First-principles data

Compound; Symmetry; System; Functional; Remark; Result
CrB-type yttrium monosilicide; -; -; DFT (r2SCAN); -; "ω_max 340 cm^-1; arithmetic mean of the phonon frequencies 208 cm^-1; Debye temperature ΘD based on the mean phonon frequency ⟨ω⟩ 399 K; widest gap in the phonon density of states 39 cm^-1; energy of zero-point lattice vibrations 38.7 meV atom⁻¹; specific heat capacity at constant volume cV (T = 298 K) 0.389 J g⁻¹ K⁻¹"
1T-tin diselenide; P-3m1; hole-type charge carriers; r2SCAN with spin–orbit coupling; The undoped crystal's own electrons and holes change the coefficient by 10 μV/K or more up to 10¹⁸ per cm³ at 600 K and up to 10¹⁹ at 900 K, and the second set's often at heavier doping and lower temperature too. Those values, of which some even have their sign reversed, hang on the gap, and on giving electrons and holes the same relaxation time. r2SCAN usually makes a gap too narrow. HSE06 gives these bands a gap of 1.21 eV; "absolute Seebeck coefficient S(T = 900 K) at doping level N = 1e+18 cm⁻³ -164 μV K⁻¹; absolute Seebeck coefficient S(T = 900 K) at doping level N = 1e+19 cm⁻³ 475 μV K⁻¹; absolute Seebeck coefficient S(T = 900 K) at doping level N = 1e+20 cm⁻³ 398 μV K⁻¹; absolute Seebeck coefficient S(T = 900 K) at doping level N = 1e+21 cm⁻³ 213 μV K⁻¹"
CuMo₂SbO₈; C2/c; -; DFT (r2SCAN); -; "strongest infrared line wavenumber 514 cm^-1; infrared intensity IIR of the strongest IR-active phonon 3551 km/mol; total infrared intensity 16268 km/mol; highest polar LO phonon frequency 880 cm^-1"
bismuth germanate (Bi₄Ge₃O₁₂); I-43d; -; DFT (r2SCAN); -; "mean phonon frequency ⟨ω⟩ for Bi atoms 108 cm^-1; mean phonon frequency ⟨ω⟩ for Ge atoms 299 cm^-1; mean phonon frequency ⟨ω⟩ for O atoms 420 cm^-1"